We ran r²SCAN on an In atom (bonded to 4 O and 1 H; to 5 O without the defect; 1.94 Å from the defect) at an O vacancy holding one H (charge -1; as H on metal; the missing O was bonded to 4 In; nearest metals In at 2.0 Å, In at 2.4 Å, Zn at 2.6 Å, In at 2.8 Å and In at 2.8 Å) in amorphous 10:1:1 indium-gallium-zinc oxide (remark: not checked against measurements; a learned potential made the glass; it may ionize in a larger cell; metals trap two of the electrons, and in HSE06 such forms are almost never as stable as charge +1; includes a lasting rearrangement of the glass; without the cell's charged background, about 0.2 eV higher per unit of positive charge; with the core hole its sign may differ) and found that its initial-state indium 1s core-electron binding energy minus its mean value in the film without defects is 0.45 eV and its initial-state chemical shift of the In 1s XPS binding energy from the same atom's defect-free value is 0.45 eV.
We ran r²SCAN on an In atom (bonded to 5 O; 3.42 Å from the defect) at interstitial H (charge +1; as a hydroxyl; nearest metals Ga at 2.4 Å, Zn at 2.7 Å, In at 2.7 Å, Ga at 2.8 Å and In at 3.2 Å) in amorphous 3:2:1 indium-gallium-zinc oxide (remark: not checked against measurements; a learned potential made the glass; without the cell's charged background, about 0.2 eV higher per unit of positive charge; with the core hole its sign may differ) and found that its initial-state indium 1s core-electron binding energy minus its mean value in the film without defects is 0.17 eV and its initial-state chemical shift of the In 1s XPS binding energy from the same atom's defect-free value is -0.01 eV.
We ran r²SCAN on an In atom (neighbours O at 2.10, 2.14, 2.18, 2.27, 2.32 and 2.39 Å; nearest metal In at 3.15 Å; 2.4 Å from the defect) at interstitial H (charge +1; as a hydroxyl; nearest metals In at 2.4 Å, In at 2.7 Å, In at 2.8 Å, In at 2.9 Å and In at 3.7 Å) in In2O3 (amorphous) (remark: not checked against measurements; a learned potential made the glass; without the cell's charged background, about 0.2 eV higher per unit of positive charge; with the core hole its sign may differ) and found that its initial-state indium 1s core-electron binding energy minus its mean value in the film without defects is 0.67 eV and its initial-state chemical shift of the In 1s XPS binding energy from the same atom's defect-free value is 0.44 eV.
When an In atom (bonded to 5 O; 3.88 Å from the defect) at an O vacancy (charge 0; the missing O was bonded to 3 In; nearest metals In at 1.5 Å, In at 1.9 Å, In at 2.7 Å, In at 2.8 Å and Zn at 2.9 Å) in amorphous indium zinc oxide with an atomic In:Zn ratio of 5:1 is calculated with r²SCAN (remark: not checked against measurements; a learned potential made the glass; with the core hole its sign may differ), the initial-state indium 1s core-electron binding energy minus its mean value in the film without defects is 0.01 eV and the initial-state chemical shift of the In 1s XPS binding energy from the same atom's defect-free value is 0.31 eV.
We ran r²SCAN on an In atom (with a share of the trapped electrons; neighbours O at 2.12, 2.14, 2.20, 2.24 and 2.36 Å; nearest metal Ga at 3.08 Å; 2.83 Å from the defect) at interstitial H (charge -1; as a hydroxyl; nearest metals In at 2.5 Å, Ga at 2.7 Å, In at 2.8 Å, In at 2.8 Å and Ga at 2.9 Å) in amorphous indium gallium oxide with an atomic In:Ga ratio of 2:1 (remark: not checked against measurements; a learned potential made the glass; it may ionize in a larger cell; metals trap two of the electrons, and in HSE06 such forms are almost never as stable as charge +1; includes a lasting rearrangement of the glass; without the cell's charged background, about 0.2 eV higher per unit of positive charge; with the core hole its sign may differ) and found that its initial-state indium 1s core-electron binding energy minus its mean value in the film without defects is 0.26 eV and its initial-state chemical shift of the In 1s XPS binding energy from the same atom's defect-free value is 0.27 eV.
We ran r²SCAN on an In atom (bonded to 5 O; to 4 O without the defect; 2.59 Å from the defect) at interstitial H (charge +1; as a hydroxyl; nearest metals Ga at 2.3 Å, Zn at 2.5 Å, In at 2.6 Å, Ga at 3.0 Å and In at 3.2 Å) in amorphous 2:3:1 indium-gallium-zinc oxide (remark: not checked against measurements; a learned potential made the glass; without the cell's charged background, about 0.2 eV higher per unit of positive charge; with the core hole its sign may differ) and found that its initial-state indium 1s core-electron binding energy minus its mean value in the film without defects is 0.36 eV and its initial-state chemical shift of the In 1s XPS binding energy from the same atom's defect-free value is 0.07 eV.
We ran r²SCAN on an In atom (with a share of the trapped electrons; neighbours O at 2.16, 2.18, 2.31 and 2.57 Å; nearest metal Zn at 2.68 Å; 2.62 Å from the defect) at an O vacancy holding one H (charge -1; as H on metal; the missing O was bonded to 2 In and 2 Zn; nearest metals Zn at 1.8 Å, Zn at 1.9 Å, In at 2.1 Å, In at 2.6 Å and Zn at 3.7 Å) in amorphous 3:1:1 indium-gallium-zinc oxide (remark: not checked against measurements; a learned potential made the glass; it may ionize in a larger cell; metals trap two of the electrons, and in HSE06 such forms are almost never as stable as charge +1; without the cell's charged background, about 0.2 eV higher per unit of positive charge; with the core hole its sign may differ) and found that its initial-state indium 1s core-electron binding energy minus its mean value in the film without defects is 0.17 eV and its initial-state chemical shift of the In 1s XPS binding energy from the same atom's defect-free value is 0.27 eV.
When an In atom (bonded to 6 O; 3.46 Å from the defect) at interstitial H (charge -1; as a hydroxyl; nearest metals Ga at 2.3 Å, Ga at 2.5 Å, Ga at 2.5 Å, Ga at 2.9 Å and In at 3.3 Å) in amorphous 1:4:1 indium-gallium-zinc oxide is calculated with r²SCAN (remark: not checked against measurements; a learned potential made the glass; metals trap two of the electrons, and in HSE06 such forms are almost never as stable as charge +1; includes a lasting rearrangement of the glass; without the cell's charged background, about 0.2 eV higher per unit of positive charge; with the core hole its sign may differ), the initial-state indium 1s core-electron binding energy minus its mean value in the film without defects is -0.20 eV and the initial-state chemical shift of the In 1s XPS binding energy from the same atom's defect-free value is 0.12 eV.